DFT results

| crystal | symmetry | case | theory | vacuum work function [eV] |
|---|---|---|---|---|
| CaMgPb | Pnma | (013) surface | r²SCAN | 3.52 |
| Mn2AgZn9 | P4/mmm | (111) surface | r²SCAN | 4.23 |